First-principles data

protolytic elimination of CH₄ from Al(CH₃)₃ + HBr to form Al(CH₃)₂Br in the gas phase by transition-state theory with Eckart tunneling on PW6B95-D3(BJ)//ωB97X-D3(BJ) (remark: the same calculation in ωB97M-V missed its lab check on rates; overstated, as the saddle lies below the reactants) → log10(k∞/cm³ molecule⁻¹ s⁻¹) at 100 °C -12.6, log10(k∞/cm³ molecule⁻¹ s⁻¹) at 200 °C -12.7, log10(k∞/cm³ molecule⁻¹ s⁻¹) at 300 °C -12.6, log10(k∞/cm³ molecule⁻¹ s⁻¹) at 400 °C -12.6
the gas-phase abstraction MoO2(acac)2 + OH → MoO2(CH3C(O)CHC(CH2)O)(acac) + H2O, acac: acetylacetonate by transition-state theory with Eckart tunneling on ωB97M-V//ωB97X-D3(BJ) (remark: not checked against measurements; overstated, as the saddle lies below the reactants) → log10(k∞/cm³ molecule⁻¹ s⁻¹) at 100 °C -12.8, log10(k∞/cm³ molecule⁻¹ s⁻¹) at 200 °C -12.9, log10(k∞/cm³ molecule⁻¹ s⁻¹) at 300 °C -13.0, log10(k∞/cm³ molecule⁻¹ s⁻¹) at 400 °C -13.0
gas-phase abstraction MoO2(acac)2 + CH3 → MoO2(CH3C(O)CHC(CH2)O)(acac) + CH4, acac: acetylacetonate by transition-state theory with Eckart tunneling on PBE0-D3(BJ)//ωB97X-D3(BJ) (remark: not checked against measurements) → log10(k∞/cm³ molecule⁻¹ s⁻¹) at 100 °C -15.7, log10(k∞/cm³ molecule⁻¹ s⁻¹) at 200 °C -15.3, log10(k∞/cm³ molecule⁻¹ s⁻¹) at 300 °C -15.0, log10(k∞/cm³ molecule⁻¹ s⁻¹) at 400 °C -14.7
protolytic elimination of HF from PtF₆ + N₂H₄ to form Pt(NH₂NH)F₅ in the gas phase by transition-state theory with Eckart tunneling on PW6B95-D3(BJ)//ωB97X-D3(BJ) (remark: the same calculation in ωB97M-V missed its lab check on rates; in ωB97M-V at 300 °C it's limited by collisions, so only an upper bound; overstated, as the saddle lies below the reactants; strong spin-orbit coupling is left out) → log10(k∞/cm³ molecule⁻¹ s⁻¹) at 100 °C -9.4, log10(k∞/cm³ molecule⁻¹ s⁻¹) at 200 °C -9.3, log10(k∞/cm³ molecule⁻¹ s⁻¹) at 300 °C -9.3, log10(k∞/cm³ molecule⁻¹ s⁻¹) at 400 °C -9.3
gas-phase reaction Hf(CH3)2Cp2 + HOSiH2OSiH2OH → Hf(OSiH2OSiH2OH)(CH3)Cp2 + CH4, path: direct proton transfer from the second OH; second reactant: a molecular model of a pair of neighbouring silanols; surface modeled: silica by transition-state theory with Eckart tunneling on PBE0-D3(BJ)//ωB97X-D3(BJ) (remark: not checked against measurements) → log10(k∞/cm³ molecule⁻¹ s⁻¹) at 100 °C -18.3, log10(k∞/cm³ molecule⁻¹ s⁻¹) at 200 °C -18.2, log10(k∞/cm³ molecule⁻¹ s⁻¹) at 300 °C -18.1, log10(k∞/cm³ molecule⁻¹ s⁻¹) at 400 °C -18.0
homogeneous gas reaction in which RuCl₂(CO)₃ and Al(CH₃)₃ swap ligands to yield Ru(CH₃)Cl(CO)₃ and Al(CH₃)₂Cl by transition-state theory with Eckart tunneling on r2SCAN-D4//ωB97X-D3(BJ) (ωB97X-V for some structures) (remark: not checked against measurements; in ωB97M-V at 300 °C it's limited by collisions, so only an upper bound; overstated, as the saddle lies below the reactants; the pair may be trapped as a complex) → log10(k∞/cm³ molecule⁻¹ s⁻¹) at 100 °C -9.5, log10(k∞/cm³ molecule⁻¹ s⁻¹) at 200 °C -9.5, log10(k∞/cm³ molecule⁻¹ s⁻¹) at 300 °C -9.5, log10(k∞/cm³ molecule⁻¹ s⁻¹) at 400 °C -9.7
protolytic elimination of HCl from SiCl₃F + HF to form SiCl₂F₂ in the gas phase by transition-state theory with Eckart tunneling on PW6B95-D3(BJ)//ωB97X-D3(BJ) (remark: the same calculation in ωB97M-V missed its lab check on rates) → log10(k∞/cm³ molecule⁻¹ s⁻¹) at 100 °C -29.2, log10(k∞/cm³ molecule⁻¹ s⁻¹) at 200 °C -25.8, log10(k∞/cm³ molecule⁻¹ s⁻¹) at 300 °C -23.5, log10(k∞/cm³ molecule⁻¹ s⁻¹) at 400 °C -21.9
gas-phase protolysis SiH3N(CH3)2 + CH3CH(CH3)OH → SiH2(N(CH3)2)(OCH(CH3)2) + H2 by transition-state theory with Eckart tunneling on r2SCAN-D4//ωB97X-D3(BJ) (remark: the same calculation in ωB97M-V missed its lab check on rates) → log10(k∞/cm³ molecule⁻¹ s⁻¹) at 100 °C -29.0, log10(k∞/cm³ molecule⁻¹ s⁻¹) at 200 °C -26.4, log10(k∞/cm³ molecule⁻¹ s⁻¹) at 300 °C -24.6, log10(k∞/cm³ molecule⁻¹ s⁻¹) at 400 °C -23.3